At the HSE06 on r²SCAN geometries level, an In atom (bonded to 6 O; 3.33 Å from the defect) at interstitial H (charge -1; as a hydroxyl; nearest metals Zn at 2.7 Å, In at 2.7 Å, In at 2.8 Å, Zn at 2.8 Å and In at 3.0 Å) in amorphous In-Zn oxide (In:Zn = 1:1) (remark: such values missed their lab check, which had only other elements; a learned potential made the glass; it may ionize in a larger cell; metals trap two of the electrons, and in HSE06 such forms are almost never as stable as charge +1; includes a lasting rearrangement of the glass) shows a ¹¹⁵In nuclear quadrupole coupling constant (C_Q) of 268 MHz.
According to LAK on r²SCAN geometries, an In atom (bonded to 5 O; to 6 O without the defect; 2.37 Å from the defect) at an O vacancy holding one H (charge +1; as H on metal; the missing O was bonded to 4 In; nearest metals In at 2.0 Å, In at 2.1 Å, In at 2.4 Å, In at 2.4 Å and In at 3.7 Å) in a-In$_{2}$O$_{3}$ (remark: such values missed their lab check, which had only other elements; a learned potential made the glass) has a ¹¹⁵In nuclear quadrupole coupling constant (C_Q) of -120 MHz.